* Mg2GeSe4 (I-4, no. 82): derived from HSE06, and from the study of doping limits (r2SCAN+rVV10, against HSE06's band edges) width of the Fermi-level window between the doping limits 1.60 eV